Calculated properties

SCAN predicts that neutral O at an interstitial site in tetragonal aluminum nitride (I4/mmm, No. 139) (under -2% of biaxial strain in the (001) plane, 32-atom cell, N-rich) (remark: doubtful: it includes the strain energy of another functional's geometry) has a defect formation enthalpy ΔH_f of 2.45 eV.
LAK gives neutral antisite Se on the Ni sublattice in rhombohedral nickel(II) selenide (30-atom cell, Se-rich) (remark: doubtful: it includes the strain energy of another functional's geometry) a defect formation enthalpy ΔH_f of 3.44 eV.
DFT (r2SCAN) gives GePbSi2C3Sn (Pm) a density of 6.369 g/cm3, a nearest-neighbor distance averaged over all atoms of 2.033 angstrom, a unit-cell parameter a of 5.103 angstrom, a unit cell dimension b of 3.547 angstrom, a lattice parameter c of 7.071 angstrom and a β (conventional cell) of 91.32 °.
SevenNet-l3i5 (machine-learned potential) gives cubic Ca4MgPb3Ge4 (P-43m, No. 215) a highest zone-center phonon frequency of the computed cell of 202.4 cm^-1.
MACE-MPA-0 (machine-learned potential) gives neutral antisite W on the Te sublattice in hexagonal WMoS2Te2 (P-6m2, No. 187) (24-atom cell, from the pure elements) (remark: doubtful: it includes the strain energy of another functional's geometry) a defect formation enthalpy ΔH_f of 3.88 eV.
PET-MAD-S 1.6 (machine-learned potential) predicts that a neutral S vacancy in HfSnS2Se2 (P2/m) (under +0.5% of biaxial strain in the (100) plane, 24-atom cell, from the pure elements) (remark: doubtful: it includes the strain energy of another functional's geometry) has a defect formation enthalpy ΔH_f of 2.32 eV.
HSE06@PBE predicts that the 3C-silicon carbide(110) surface (F-43m, No. 216) (9.2 Å film, hydrogen-capped) has an ionisation energy of 5.69 eV.
DFT (r2SCAN) gives the hexagonal titanium aluminide(11-20) surface (P-6m2, No. 187) (7.1 Å film) (remark: doubtful: it includes the strain energy of another functional's geometry) a surface formation energy of 1.62 J m-2.
DFT (r2SCAN) gives the (101) surface of SrCo2As2 (I4/mmm) (7.4 Å film) a calculated electronic band gap of 0.00 eV.
DFT (r2SCAN) predicts that the (11-20) surface of Ba2N (R-3m) (7.9 Å film) has a nearest-neighbor distance averaged over all atoms of 2.511 angstrom, a film thickness t from the outermost nuclear positions of 6.439 angstrom and a shortest interatomic distance d_min of 2.500 angstrom.
PET-OMat-S (machine-learned potential) gives a P-for-Ge substitution in triclinic GeSi5 (P-1, No. 2) (1 in 4) a substitution energy E_sub of 0.14 eV.
MACE-MPA-0 (machine-learned potential) gives monoclinic Ta5NbAs2P4 (Cm, No. 8) a polycrystalline transverse sound velocity of 3.380 km/s and a Θ_D (elastic) of 442.1 K.
DFT (r2SCAN) predicts that BaSrCaMoO6 (F-43m) (remark: doubtful) has a CBM effective mass of 0.90 m_e.
WC predicts that a Hf-for-Sn substitution in monoclinic zinc hexafluorostannate (Pm, No. 6) (1 in 4) (remark: doubtful: it includes the strain energy of another functional's geometry) has a substitution energy E_sub of -7.59 eV.
BLYP predicts that the (110) surface of HfTaC2 (P4/mmm) (6.8 Å film) (remark: doubtful: it includes the strain energy of another functional's geometry) has a surface formation energy of 1.17 J m-2.
DFT-PBE gives the orthorhombic ordered W0.5Mo1.5N(010) surface (Imm2, No. 44) (8.5 Å film) a surface formation energy of 2.00 J m-2.